{"compound": "H at an interstitial site in low-density amorphous InGaZnO₄, ρ = 4.75 g cm⁻³", "system": "simulation cell of 168 atoms, sample ID 1", "method": "HSE06 (relaxed in HSE06) + transition-state theory with r2SCAN prefactors", "remark": "a learned potential made the glass; the activation energy is too high, to judge by measurements", "log D (base 10, D in cm²/s) for the +1 charge state at 100 °C": -16.0, "log D (base 10, D in cm²/s) for the +1 charge state at 200 °C": -13.1, "log D (base 10, D in cm²/s) for the +1 charge state at 300 °C": -11.1, "log D (base 10, D in cm²/s) for the +1 charge state at 400 °C": -9.8}